First-principles data

Formula, Symmetry, System, Theory, Remark, Result
HfSnO4, #113, -, PBEsol, -, length of lattice vector a 4.793 Å; lattice parameter c 6.430 Å; volumetric mass density 8.120 g/cc; ⟨dNN⟩ 2.066 Å
CdZnSnO4, Pmma, -0.8% biaxial strain in the (001) plane, PBE, doubtful, mh* (harmonic average over directions) 3.106 m0
SnSiO4, Cmmm, -0.5% biaxial strain in the (010) plane, PBEsol, -, strain energy per atom 1.309 meV/atom; mean in-plane stress (negative in compression) -3.717 GPa
CSi2O6, #5, -, PBE+D3(BJ), -, mh* (harmonic average over directions) 2.748 m0
Sr2TiPbO6, #123, -, PBE, -, heat of formation -2.34 eV atom⁻¹
CoNiSi4, #12, -1.5% equibiaxial strain in (001), SevenNet-l3i5 (machine-learned potential), -, strain energy per atom 2.660 meV/atom; mean in-plane stress (negative in compression) -2.150 GPa
Rb2BrCl, P4/mmm, -, PBEsol, -, heat of formation -1.89 eV atom⁻¹
In6Al2N7As, Cm, +2.25% shear strain between [001] and [010], PBE, -, ⟨dNN⟩ 2.098 Å; shortest As–X distance (X in the first shell) 2.499 Å; largest As–ligand distance in the first coordination shell 2.569 Å